{"formula": "Zn2SSe", "sg": "#115", "xc": "PBE0", "theoretical direct gap Eg,dir [eV]": 3.267}
{"formula": "GeSi2", "sg": "#156", "case": "-3% [0001] uniaxial strain, lateral dimensions fixed", "xc": "r²SCANh", "theoretical direct gap Eg,dir [eV]": 1.626}